Calculated properties

At the CCSD(T)//ωB97X-D3(BJ) level, the gas-phase protolysis SiF3OH + H2O → SiF2(OH)2 + HF shows a ΔHr(T = 298 K) of 34.5 kJ/mol.

According to r2SCAN+rVV10, the band of the symmetric C-H stretch of CH3 bonded to N (6 modes per cell) at the reacting site after the step B-O-H* + Hf(NMe2)4 → B-O-Hf(NMe2)3* + HNMe2 (earlier: BCl3 binds at O-H and loses Cl as HCl, then H2O replaces the grafted group's Cl with OH, releasing HCl (twice)) on low-cristobalite SiO₂(101) (single-silanol coverage: 4.9 nm⁻²) (in-plane cell area of 1.6 nm²) (remark: not checked against measurements; the product may have lower forms) has a surface-normal component of the infrared intensity per cell of 180 km/mol.

At the HSE06 level, a manganese–scandium defect pair (Mn_{Ga}–Sc_{Ga}) in wurtzite gallium nitride (P6₃mc) (charge -1, spin 5/2, about Cs symmetry, nucleus: N with 3 Ga at 1.90 to 1.91 Å and 1 Mn at 2.07 Å, 2.07 Å from the atom with the most spin) shows a ¹⁴N isotropic hyperfine coupling constant of 1.25 MHz, a nitrogen-14 anisotropic hyperfine parameter (A∥ − a)/2 of 0.31 MHz, a quadrupolar coupling constant CQ for nitrogen-14 of -1.52 MHz, an EFG asymmetry parameter η of 0.01, a spin density integrated over the atom's Voronoi cell of 0.063 electrons and a s-projected spin magnetization within the atom's PAW sphere of 0.002 electrons.

According to binary-encounter-Bethe (BEB) theory on G0W0 levels//ωB97X-D3(BJ), gaseous HfMeCl (name: chloro(methyl)hafnium) (remark: not checked against measurements) has a total electron impact ionisation cross-section at 50 eV of 12.5 Å², a total electron impact ionisation cross-section at 70 eV of 12.6 Å², a total electron impact ionisation cross-section at 100 eV of 11.8 Å², a total electron impact ionisation cross-section at 200 eV of 8.96 Å², a total electron impact ionisation cross-section at 500 eV of 5.09 Å² and a total electron impact ionisation cross-section at 1000 eV of 3.04 Å².

According to B3LYP-D4/C-PCM, the intermediate minimum along the reaction coordinate for Hf–O scission by HF in the water-solvated HfO₂ model cluster Hf(OH)F₂-OHf(OH)₃ (3 further explicit waters, etchant at 1 mol/L, a path on which the metal first binds the new group; at this point: with the bond whole and a new group other than water on the metal) has a r(Hf–O_leaving) of 2.165 angstrom.

At the r2SCAN level, an O atom (bonded to 2 In and 1 Ga; 3.78 Å from the defect) at an O vacancy (charge 0; the missing O was bonded to 2 In, 1 Ga and 1 Zn; nearest metals In at 1.7 Å, Ga at 1.8 Å, Zn at 2.2 Å, In at 2.4 Å and In at 3.4 Å) in amorphous In-Ga-Zn oxide (In:Ga:Zn = 3:2:1) (remark: not checked against measurements; a learned potential made the glass; with the core hole its sign may differ) shows an O 1s binding energy shift in the initial-state approximation, relative to the O mean in the pristine film of -0.08 eV and an initial-state chemical shift of the O 1s XPS binding energy from the same atom's defect-free value of -0.04 eV.

At the HSE06//r2SCAN+rVV10 level, bare buckled-dimer Si(100), p(2×2) cell, following nitrogen adsorption to 10.2 × 10¹⁴ cm⁻² (surface area of 1.18 nm² per cell) (remark: a rebuilt layer, which a real surface needn't reach; r2SCAN+rVV10 missed its lab check on level shifts) shows a VBM of the upper half of the slab vs. vacuum of -5.01 eV and a local LUMO energy in the slab's upper half (vacuum level as zero) of -4.02 eV.

According to r2SCAN, dissolved Rh in Nb₂N (diniobium nitride) (P3̄1m) (element-rich limits at μi = μi(pure element) or where a vacancy formation energy reaches zero, other compounds neglected) (remark: this method missed its lab check) has an equilibrium activation energy for diffusion by the Nb vacancy mechanism, relative to its most stable site (Nb-rich limit) of 5.43 eV and an equilibrium Ea for Nb-vacancy-assisted diffusion from the ground-state site, N-rich of 3.85 eV.

At the HSE06 level, silver at the silicon position (Ag_{Si}) in beta-silicon nitride (P6₃/m) (charge -1, spin 1, about Cs symmetry, nucleus: N with 2 Si at 1.69 Å and 1 Ag at 2.03 Å, 2.03 Å from the atom with the most spin) shows a ¹⁴N isotropic hyperfine coupling constant of 24.1 MHz, a nitrogen-14 anisotropic hyperfine parameter (A∥ − a)/2 of 7.32 MHz, a quadrupolar coupling constant CQ for nitrogen-14 of -2.60 MHz, an EFG asymmetry parameter η of 0.88, a spin density integrated over the atom's Voronoi cell of 0.359 electrons and a s-projected spin magnetization within the atom's PAW sphere of 0.021 electrons.

According to r2SCAN+rVV10, a top Ga atom (originally bonded to 3 F and 2 O) carrying 2 THF on fluorine-passivated β-Ga₂O₃(010) with 11.6 fluorine atoms per nm² (surface area of 1.37 nm² per cell) (remark: a state may be metastable; the surface is metastable, as it has a lower form) has a Bader atomic charge of Ga of 2.13 e, a Σq_Bader over the ligands of 0.26 e, an outward relaxation of the Ga atom of 1.13 angstrom, a shortest Ga–surface bond length of 1.83 angstrom and a Nb(Ga–surface), remaining of 4.

At the rev-vdW-DF2 level, Ni(tmeda) adsorbed on Si-terminated NiSi2(111) precovered with 5.2 Cl per nm² (1.15 nm² cell, tmeda: tetramethylethylenediamine) shows a Bader net charge Q_ads of 0.19 e, a work-function difference between the surface with and without the adsorbate of -0.96 eV and a highest-frequency harmonic mode of the adsorbate of 3050 1/cm.

At the optB88-vdW//rev-vdW-DF2 level, CH₄(ads) → CH₃(ads) + H(ads) over CH₃-precovered (6.8 per nm²) Co/Si-terminated CoSi(100) (in-plane cell area 1.17 nm²) (remark: the same calculation in rev-vdW-DF2 missed its lab check on clean surfaces' barriers) shows an energy barrier for the surface reaction from the adsorbed initial state of 1.12 eV, an Ea,app (from the gas-phase reactant) of 0.87 eV and a transition-state energy relative to that on the clean surface, both referenced to the gas phase of 0.37 eV.

According to HSE06, substitutional cadmium (Cd_{Ge}) in diamond-cubic germanium (Fd3̄m) (lowest-energy configuration for each charge state) has an ε(0/-1) − E_VBM at ΔV/V = -1.5% (hydrostatic) of 0.082 eV, an ε(0/-1) − E_VBM at ΔV/V = +1.5% (hydrostatic) of 0.078 eV, a thermodynamic transition level 0/-1 above the valence band edge for -2% biaxial strain on (001), in the most stable defect orientation of 0.051 eV and a CTL (0/-1) from the valence band edge at +1% strain, [110] uniaxial loading, most favourable orientation of 0.058 eV.

At the HSE06 level, chromium at an interstitial site (Crᵢ) in α-quartz germanium dioxide (P3₁21) (lowest-energy state along the hop path) (remark: a rival form or path lies close; the supercell may bias an open shell's anisotropy; not checked against measurements) shows a lowest principal value of the force dipole tensor at defect charge q = +3, Fermi level at the top of the valence band (positive when it dilates the crystal) of -4.5 eV, a median eigenvalue of Pij for q = +3 and EF = Ev (positive = lattice expansion) of -1.3 eV and a highest principal component of the elastic dipole tensor, P_max (charge state +3, Fermi level at the valence band maximum, positive for expansion of the host) of -0.4 eV.

At the r2SCAN+rVV10 level, a Pt atom (in C3H9Pt; bonded to 3 C, and to 4 Al of the surface) of reacted Pt(MeCp)Me3 (split into C3H9Pt (on Al) and C6H7 (on Al)) on uncovered (111) face of aluminum (surface coverage 0.91 nm⁻²) (remark: other products may be lower) shows a shortest Pt–C bond length of 2.13 angstrom, a maximum Pt–C bond length of 2.20 angstrom, a shortest adsorbate–surface Pt–Al distance of 2.52 angstrom, a longest Pt–Al(surf) bond length of 2.62 angstrom and a height relative to the topmost heavy atom of the surface before adsorption of 2.0 angstrom.

At the r2SCAN+rVV10 on rescaled r2SCAN geometries level, phosphorus at an interstitial site (Pᵢ) in RuO₂ (ruthenium dioxide) (P4₂/mnm) (at 1 bar P2, assuming no compound formation) (remark: not checked against measurements; run without spin, though r2SCAN would give the crystal moments; beyond the dilute limit, so only a formal value) shows a log₁₀ solubility of P (P/host atomic ratio) at 100 °C of 10.2, a log₁₀ solubility of P (P/host atomic ratio) at 400 °C of 3.3 and a log₁₀ solubility of P (P/host atomic ratio) at 800 °C of 0.1.

According to RPBE ΔSCF on r2SCAN+rVV10 geometries, an O atom (bonded to C and Al; accepting an H bond from N) of intact adsorbed AlMe2(OiPr) on TiN(111), with a full layer of NH in the places of the next N (coverage 1.08 per nm²) (remark: its lab check passed, but had no case like this; an idealized termination; the hole is probably overscreened in this small cell) has an O 1s binding energy (referenced to the Fermi level, calibrated to one measured line) of 531.22 eV.

According to HSE06-D3//r2SCAN+rVV10, adsorption structure of CF₂ on bare, non-hydroxylated α-Al₂O₃(11̄02) (molecular adsorption, coverage 0.82 nm⁻²) (remark: not checked against measurements; at best metastable, as a reacted form is lower in r2SCAN+rVV10; a bond of the surface opens) has an electronic adsorption energy ΔE_ads, exothermic negative of -1.45 eV.

At the r2SCAN+rVV10 level, a lone W adatom on the Mg-alloyed Ru(0001) surface, with Mg in 25% of top-layer sites (remark: not checked against measurements; the program warned about an electronic state; the slab's magnetism may be an artefact; the added element's arrangement is assumed) shows an exchange diffusion barrier with a surface atom of 2.885 eV.

According to PBEsol, F diffusion along the coincidence interface of W(110) with N-terminated TiN(111) (matched at 14:13 surface cells, rotated by 0.8°, TiN strained by 0.8% and -2.2%) (remark: the same calculation in r2SCAN missed its lab check; an idealized interface) has a diffusion barrier of the F_WV_W pair along [1̄11] of 2.58 eV and a diffusion barrier of the F_WV_W pair along [11̄2] of 2.58 eV.

According to HSE06, a calcium–tungsten defect pair (Ca_{Hf}–W_{Hf}) in monoclinic hafnium oxide (P2₁/c) (charge +1, spin 1/2, about C1 symmetry, nucleus: Hf with 7 O at 2.04 to 2.20 Å, 2.09 Å from the atom with the most spin) (remark: this charge is never the stable one; the isotropic part lacks core polarization) has a ¹⁷⁷Hf HFC principal value Aii (lowest in magnitude) of -20.1 MHz, a ¹⁷⁷Hf principal hyperfine coupling constant (middle by magnitude) of -21.5 MHz and a hafnium-177 hyperfine interaction tensor eigenvalue farthest from zero of -23.2 MHz.

According to r2SCAN, HfO₂:Gd (12.5 cat%) in the monoclinic P21/c phase with compensating V_O on 3.12% of sites (coherent with the (001) plane of the polar phase at -2% biaxial strain, in its own most stable orientation, one SQS supercell (Hf₂₈Gd₄O₆₂)) (remark: not checked against measurements) has an energy difference from the polar Pca2_1 film, E − E_film(Pca2_1) of -17.0 meV per formula unit.

According to r2SCAN ΔSCF on r2SCAN+rVV10 geometries, a surface Co atom (bonded to 7 Si, and to Hf of the adsorbate; 0.5 Å below the adsorbate-free surface's top heavy atom) beside intact adsorbed HfI4 on bare CoSi₂(111) slab whose topmost trilayer is Si–Co–Si (surface coverage 0.91 nm⁻²) (remark: its lab check passed, but had no case like this; its calibration, in a metal, may not carry over; at best metastable, as a reacted form is lower) has a Co 2p3/2 binding energy (referenced to the Fermi level, calibrated to one measured line) of 778.75 eV.

At the HISS level, a carbon dangling bond (three silicon neighbors) with added fluorine near the interface between SiO₂ and the polar faces of 4H-SiC (model 2) (at a depth of 0.9 Å in 4H-SiC, measured from interface 2 between its C face (0001̄) and SiO₂) (remark: one site in one model; the site was built around H, so may be tight; a lower structure may be missing; not checked against measurements) shows a ΔE_rxn of passivation by atom exchange with molecular F₂ (< 0 if exothermic, mid-gap Fermi level in 4H-SiC) of -2.86 eV and a passivation energy using HF, liberating 1/2 H₂, negative when exothermic, with EF at gap centre of 4H-SiC of 0.18 eV.

At the LAK on r2SCAN geometries level, an O atom (bonded to 1 In and 2 Ga; 2.27 Å from the defect) at an O vacancy holding two H (charge +2; as one H on metal and a hydroxyl; the missing O was bonded to 3 Ga; nearest metals Ga at 1.9 Å, Ga at 2.2 Å, Ga at 2.3 Å, In at 3.5 Å and Ga at 3.7 Å) in amorphous oxide of In and Ga in the atomic ratio 1:5 (remark: such values missed their lab check; a learned potential made the glass) shows a nuclear quadrupole coupling constant C_Q of ¹⁷O of 5.32 MHz.

At the r2SCAN level, rhodium at the aluminum position (Rh_{Al}) in ordered Ga₀.₂₅Al₀.₇₅P (P4̄3m) (alloy with ordered site occupancies) shows a closest rhodium–phosphorus distance, charge state +2 of 2.28 angstrom, a distance of the Rh atom from the lattice site, charge +2 of 0.02 angstrom, a closest rhodium–phosphorus distance, charge state +1 of 2.30 angstrom, a distance of the Rh atom from the lattice site, charge +1 of 0.06 angstrom, a closest rhodium–phosphorus distance, charge state -1 of 2.35 angstrom and a distance of the Rh atom from the lattice site, charge -1 of 0.01 angstrom.

At the HSE06 ΔSCF on r2SCAN+rVV10 geometries level, a Cl atom (bonded to B; accepting 2 H bonds from O; one of 3 alike) of intact adsorbed BCl3 on AlN(0001), with OH on three in four of the top Al atoms and H2O on the rest (coverage 1.00 per nm²) (remark: not checked against measurements; the slab has an unscreened polarization field; the surface is metastable, as it has a lower form; a bond of the surface opens) shows a Cl 2p3/2 core-electron binding energy shift (ΔCEBE) relative to Cl bound to B in an isolated BCl₃ molecule of -3.07 eV.

At the transition-state theory on RPBE//r2SCAN+rVV10 level, the reaction NH3(g) → NH2* + H* (dissociative adsorption; NH2 goes to the In rest atom and H to the In adatom) at an adatom and the nearest rest atom (bare In and bare In) on clean InN(0001)-(2×2) surface with In adatoms (A = 1.30 nm² per surface cell) (remark: r2SCAN+rVV10 missed its lab check on barriers; its electronic state is in doubt; the path was followed in a higher electronic state) shows a lg(r/s⁻¹) per free surface site, gas → TS, 1 Torr, 400 °C of -2.7, a lg(r/s⁻¹) per free surface site, gas → TS, 1 Torr, 550 °C of -1.7 and a lg(r/s⁻¹) per free surface site, gas → TS, 1 Torr, 700 °C of -1.0.

At the HSE06 on r2SCAN geometries level, an O atom (bonded to 4 Zn; 3.08 Å from the defect) at interstitial H (charge +1; as a hydroxyl; nearest metals Zn at 2.4 Å, In at 2.6 Å, In at 2.7 Å, Zn at 2.9 Å and Zn at 3.0 Å) in non-crystalline In–Ga–Zn oxide with [In]:[Ga]:[Zn] = 1:1:2 (remark: such values missed their lab check; a learned potential made the glass) shows a nuclear quadrupole coupling constant C_Q of ¹⁷O of 2.52 MHz.

At the r2SCAN level, an O atom (bonded to 4 In; 3.00 Å from the defect) at interstitial H (charge -1; as a hydroxyl; nearest metals In at 2.5 Å, In at 2.6 Å, In at 2.8 Å, In at 2.9 Å and In at 3.3 Å) in amorphous In2O3 (remark: such values missed their lab check; a learned potential made the glass; it may ionize in a larger cell; metals trap two of the electrons, and in HSE06 such forms are almost never as stable as charge +1) shows a nuclear quadrupole coupling constant C_Q of ¹⁷O of -2.35 MHz and an EFG asymmetry parameter η of 0.50.

At the r2SCAN+rVV10//rev-vdW-DF2 level, Nb(CH₃)₃Cl₂* → Nb(CH₂)(CH₃)₂Cl₂* + H* over Si-terminated NbSi₂(101̄2) in the presence of 6.5 CH₃ per nm² (in-plane cell area 1.53 nm²) (remark: the same calculation in rev-vdW-DF2 missed its lab check on clean surfaces' barriers; the barrier may be far too high, as the path may not begin at the reactant's lowest pose; the saddle has no imaginary mode on a rigid slab; the surface itself rearranges; the layer rearranges into a higher form than its reference, and a lower one may exist; may include a further rebuilding of the surface) shows an Ea,app (from the gas-phase reactant) of 0.62 eV.

According to HSE06 at r2SCAN's lattice, a zirconium–hydrogen defect pair (Zr_{La}–Hᵢ) in A-type lanthanum oxide (C1 geometry, q = +2) (remark: the structure may be metastable in r2SCAN; further local modes may be missing) has a H-O bond distance at the defect site of 0.984 angstrom and a H···O distance from the defect H atom to the nearest acceptor it points toward of 1.673 angstrom.